Computed values

Calculations on As on Si's site at the Si core of the Frank partial of vacancy type in SiC (P63mc) (4H polytype, Burgers vector 1/4[0001], line along ⟨11-20⟩, fault plane (0001), lowest core structure found, one defect per 12.3 Å of line) with HSE06 on r²SCAN geometries (remark: the same calculation in r2SCAN missed its lab check in Si) yield a binding energy to the dislocation (positive if they attract, charge +1) of 0.96 eV.
With HSE06 on r²SCAN geometries, we obtain for W on Ge's site at the 90° Shockley partial in Ge (Fd-3m) (Burgers vector 1/6⟨112⟩, line along ⟨110⟩, glide plane (111), core structure: glide set, with the double-period reconstruction, one defect per 16.1 Å of line) (remark: the same calculation in r2SCAN missed its lab check in Si; an electronic state is unsure) a binding energy to the dislocation (positive if they attract, Fermi level at mid-gap, charge -1 at the core and 0 in the bulk) of 1.01 eV and a binding energy to the dislocation (positive if they attract, charge 0) of 0.75 eV.
With dielectric-dependent r²SCAN hybrid on r²SCAN geometries, we obtain for interstitial Co at the perfect screw dislocation in Si (Fd-3m) (Burgers vector 1/2⟨110⟩, line along ⟨110⟩, core structure: glide set, reconstructed with a double period, one defect per 15.4 Å of line) (remark: the same calculation in r2SCAN missed its lab check; for the charge and state that HSE06 prefers; the clean core has a lower form, which was corrected for) a binding energy to the dislocation (positive if they attract, charge +1) of 0.08 eV.
Calculations on Se substituting for N at an a-type threading edge dislocation (TED) in GaN (P6_3mc) (Burgers vector 1/3⟨11-20⟩, line along [0001], glide plane (1-100), core structure: 8 ring, one defect per 10.4 Å of line) with HSE06 on r²SCAN geometries (remark: the same calculation in r2SCAN missed its lab check in Si; the clean core has a lower form, which was corrected for; the core shifts or is rebuilt, so it depends on the defects' spacing) yield a binding energy to the dislocation (positive if they attract, charge +1) of 2.85 eV.